bare Mo(110), reaction Mo(MeCp)(CO)2(NO) → O* + C8H7MoNO2* (Mo(MeCp)(CO)2(NO) = dicarbonyl(methylcyclopentadienyl)(nitrosyl)molybdenum) at a full inhibitor layer of acetylacetone (enol) (bound by Hacac → C5H7O2* + ½ H2; 3.3 per nm²), 1.54 nm² cell, gas at 10 Pa
functional: transition-state theory on rev-vdW-DF2//r2SCAN+rVV10
remark: not checked against measurements; a higher saddle may lie on the way; a spectator ligand has slipped on or left its metal; the inhibitors move aside, over an unknown barrier; with estimated vibrations
log10 of the reverse rate constant in s⁻¹ (250 °C): -11.5

the gas-phase dissociation CNMe → NMe + C, parent molecule: methyl isocyanide
functional: ωB97M-V//ωB97X-D3(BJ)
remark: not checked against measurements
bond dissociation energy at 0 K: 8.79 eV